Computed values

* Sb6 Sc5 Zr1 (C2/m, no. 12): PET-MAD-S 1.6 (machine-learned potential) (remark: without LO-TO splitting) maximum zone-center phonon frequency (no LO-TO splitting) 224 cm-1
* InAlSe2 (P-1): r²SCAN (remark: without LO-TO splitting) maximum zone-center phonon frequency (no LO-TO splitting) 423 cm-1
* Cs2VCl4Br2 (I4/mmm): MACE-MPA-0 (machine-learned potential) (remark: without LO-TO splitting) maximum zone-center phonon frequency (no LO-TO splitting) 309 cm-1
* Ni4 Si2 Zr3 (P$\bar{6}$2m, no. 189): GGA-PBEsol (remark: without LO-TO splitting) maximum zone-center phonon frequency (no LO-TO splitting) 391 cm-1
* Ge1 Pt1 Zr2 (P2$_1$/m, no. 11): MACE-MPA-0 (machine-learned potential) (remark: without LO-TO splitting) maximum zone-center phonon frequency (no LO-TO splitting) 201 cm-1
* HfIrGe (P63mc): GGA-PBEsol (remark: without LO-TO splitting) maximum zone-center phonon frequency (no LO-TO splitting) 233 cm-1
* Br6 Ca2 Pb1 (C2/m, no. 12): rVV10 (remark: without LO-TO splitting) maximum zone-center phonon frequency (no LO-TO splitting) 222 cm-1
* Ga2 Ir2 La1 Sr1 (P$\bar{3}$m1, no. 164): GGA-PBEsol (remark: without LO-TO splitting) maximum zone-center phonon frequency (no LO-TO splitting) 225 cm-1
* Rh2 Sc1 Zr1 (Fm$\bar{3}$m, no. 225): GGA-PBEsol (remark: without LO-TO splitting) maximum zone-center phonon frequency (no LO-TO splitting) 245 cm-1
* Co1 Cu3 (C2/m, no. 12): MEAM (force field) (remark: without LO-TO splitting) maximum zone-center phonon frequency (no LO-TO splitting) 235 cm-1
* Hf1 Sc1 Zr2 (Pnma, no. 62): GGA-PBEsol (remark: without LO-TO splitting) maximum zone-center phonon frequency (no LO-TO splitting) 218 cm-1
* Co1 Si2 Ti2 (P4/mbm, no. 127): GGA-PBEsol (remark: without LO-TO splitting) maximum zone-center phonon frequency (no LO-TO splitting) 481 cm-1
* RbAgH2Br4 (I222): PET-MAD-S 1.6+D3(BJ) (machine-learned potential) (remark: without LO-TO splitting) maximum zone-center phonon frequency (no LO-TO splitting) 856 cm-1
* Y3ZnGa2 (P-3m1): PET-MAD-S 1.6 (machine-learned potential) (remark: without LO-TO splitting) maximum zone-center phonon frequency (no LO-TO splitting) 164 cm-1
* Rb5ClI4 (Immm): GGA-PBEsol (remark: without LO-TO splitting) maximum zone-center phonon frequency (no LO-TO splitting) 115 cm-1
* Cu1 La1 Mg1 Zn1 (F$\bar{4}$3m, no. 216): PET-MAD-S 1.6 (machine-learned potential) (remark: without LO-TO splitting) maximum zone-center phonon frequency (no LO-TO splitting) 181 cm-1